Si0.5Ge0.5(100)-(2×1), with one Cl on each dimer atom, recoil ejection of SiCl from the surface, kick along the outward normal to the group SiCl as a whole, which has 1 Si-Si and 2 Si-Ge bonds to the surface and whose Si lies 2.05 Å below the highest atom, 1.22 nm² cell at 0 K; PBEsol on r²SCAN geometries (remark: not checked against measurements); E_removal (neutral SiCl to infinite separation, unrelaxed): 5.67 eV
gaseous SiH(NiPr2), name: (diisopropylamido)hydridosilicon; B2GP-PLYP-D3(BJ)//ωB97X-D3(BJ) (remark: not checked against measurements; more diffuse functions might bind the anion more); adiabatic electron affinity Eea: 0.01 eV; E(neutral) − E(anion) at the anion's equilibrium geometry: 0.06 eV
Co_4/graphene, lowest-energy flat-lying configuration; r²SCAN+rVV10; minimum Co-Co interatomic distance in the cluster: 2.29 angstrom; distance to the nearest surface C atom: 2.08 angstrom; Σq_Bader over the cluster atoms: 1.13 e; sum of the Hirshfeld spin moments of the cluster atoms: 7.4 μB; adhesion energy from a single-point free-cluster reference at the supported geometry (positive if bound): 0.80 eV
clean (010)-oriented NiSi surface (Pnma convention, b shorter than a and c), reacted SnCl4 (split into Cl2Sn (on Ni and Si) and 2 × Cl (on Si)), surface concentration Γ = 0.89 nm⁻²; r²SCAN on r²SCAN+rVV10 geometries (remark: the thin slab distorts; the surface is metastable, as it has a lower form; other products may be lower); work function with the adsorbate present: 5.05 eV